With RPBE, we obtain for P diffusion along the symmetric tilt grain boundary of hcp Ru with boundary plane (10-13) and tilt axis [1-210] (remark: the same calculation in r2SCAN missed its lab check) an activation energy including any defect formation (along [1-210]) of 2.54 eV, an activation energy including any defect formation (along [30-3-2]) of 3.69 eV, an activation energy in the easiest direction minus the bulk's of -0.81 eV and an activation energy in the easiest direction minus the bulk's, plus the segregation energy of -1.84 eV.
With r2SCAN meta-GGA, we obtain for C diffusion along the Σ5 (210)[001] symmetric tilt grain boundary in fcc Cu (remark: this method missed its lab check) an activation energy including any defect formation (along [001]) of 0.60 eV, an activation energy including any defect formation (along [1-20]) of 0.92 eV, an activation energy in the easiest direction minus the bulk's of -0.56 eV and an activation energy in the easiest direction minus the bulk's, plus the segregation energy of -1.38 eV.
Calculations on GB diffusion of Si in fcc Rh, Σ9 (221)[1-10] symmetric tilt boundary with DFT (PBEsol) (remark: the same calculation in r2SCAN missed its lab check) yield an activation energy including any defect formation (along [1-10]) of 1.02 eV, an activation energy including any defect formation (along [11-4]) of 2.92 eV, an activation energy in the easiest direction minus the bulk's of -2.22 eV and an activation energy in the easiest direction minus the bulk's, plus the segregation energy of -2.78 eV.